Calculated properties

## BAs, sheet
HSEsol results
theoretical bandgap: 1.18 eV

## ReMoO6 (space group Pmm2)
DFT (PBE) results
DOS within ~0.2 eV of E<sub>F</sub>: 0.151 states/eV per atom